tetragonal ZrVPt$_{6}$ [P4/mmm], neutral platinum-site vacancy ($\mathrm{v_{Pt}}$) (next to 8 Pt and 4 Zr), 32-atom cell by r²SCAN -> D(E) averaged from about 0.4 eV below to about 0.4 eV above E$_{F}$ 0.588 states/eV per atom, DOS spin polarization near E$_{F}$ 43.85 %, largest local spin magnetic moment μ$_{spin}$ 1.836 Bohr magnetons
cubic CoNi$_{5}$S$_{8}$ [F$\bar{4}$3m], selenium substituting for sulfur (SeS) (next to 4 Ni), 12.5% Se by GGA-PBEsol -> D(E) averaged from about 0.4 eV below to about 0.4 eV above E$_{F}$ 0.582 states/eV per atom
trigonal Mo$_{3}$VSe$_{7}$Te [P3m1] by TM -> D(E) averaged from about 0.4 eV below to about 0.4 eV above E$_{F}$ 0.193 states/eV per atom, DOS spin polarization near E$_{F}$ -21.92 %, largest local spin magnetic moment μ$_{spin}$ 0.915 Bohr magnetons
tetragonal BaMg$_{6}$Ag$_{2}$ [P4/mmm], neutral magnesium-on-silver antisite defect (MgAg), 36-atom cell by LDA -> D(E) averaged from about 0.4 eV below to about 0.4 eV above E$_{F}$ 0.504 states/eV per atom
cubic Nb$_{3}$Au [Pm$\bar{3}$n] by OFR2 -> D(E) averaged from about 0.4 eV below to about 0.4 eV above E$_{F}$ 1.182 states/eV per atom
PdCu4In [F-43m] by HSE12 -> D(E) averaged from about 0.4 eV below to about 0.4 eV above E$_{F}$ 0.230 states/eV per atom
orthorhombic AuAl [Pnma], gallium substituting for gold (GaAu), 12.5% Ga by HSE (remark: doubtful: the cells may differ in a second way, such as a distortion that only some of them made, so their differences needn't come from the stated change) -> D(E) averaged from about 0.4 eV below to about 0.4 eV above E$_{F}$ 0.199 states/eV per atom
Sc2NbZn [P4/mmm], Ti substituting for Nb, 1 in 8 by HISS (remark: doubtful: the average over energy may be far from the value at the Fermi level itself, and can even change the other way) -> D(E) averaged from about 0.4 eV below to about 0.4 eV above E$_{F}$ 0.572 states/eV per atom
tetragonal MnPd$_{2}$Ga [I4/mmm], neutral palladium-site vacancy (VPd), 32-atom cell by r²SCAN -> D(E) averaged from about 0.4 eV below to about 0.4 eV above E$_{F}$ 0.399 states/eV per atom, DOS spin polarization near E$_{F}$ -18.27 %, total magnetization of the cell 34.34 Bohr magnetons, largest local spin magnetic moment μ$_{spin}$ 4.167 Bohr magnetons
orthorhombic MgLa$_{2}$Zn$_{4}$In$_{3}$ [C222], cadmium substituting for indium (CdIn) (4-fold site), 1 in 9 by r²SCAN -> D(E) averaged from about 0.4 eV below to about 0.4 eV above E$_{F}$ 0.399 states/eV per atom
hexagonal Y$_{2}$CuGeBi [P6$_{3}$/mmc], lanthanum substituting for yttrium (LaY), 1 in 12 by HSE -> D(E) averaged from about 0.4 eV below to about 0.4 eV above E$_{F}$ 0.180 states/eV per atom
MgLaCu2Si2 [C2/m], neutral La vacancy, 24-atom cell by HSE -> D(E) averaged from about 0.4 eV below to about 0.4 eV above E$_{F}$ 0.299 states/eV per atom
Ti3TaC2N2 [R-3m], Nb substituting for Ta, 1 in 4 by GGA-PBEsol -> D(E) averaged from about 0.4 eV below to about 0.4 eV above E$_{F}$ 0.362 states/eV per atom
orthorhombic InAg [Pmma] by r²SCAN -> D(E) averaged from about 0.4 eV below to about 0.4 eV above E$_{F}$ 0.277 states/eV per atom, enthalpy of mixing ΔH$_{mix}$ with respect to pure P63/mmc silver and P63/mmc indium -12.36 meV/atom
tetragonal ordered CuGa$_{0.5}$Al$_{1.5}$ [P$\bar{4}$m2], neutral aluminum-site vacancy (VAl) (site 3 of 3), 48-atom cell by LDA -> D(E) averaged from about 0.4 eV below to about 0.4 eV above E$_{F}$ 0.334 states/eV per atom
Sc6MnGa5 [Immm], Mg substituting for Sc (next to 6 Ga, 2 Mn and 6 Sc), 1 in 12 by r²SCAN -> D(E) averaged from about 0.4 eV below to about 0.4 eV above E$_{F}$ 0.383 states/eV per atom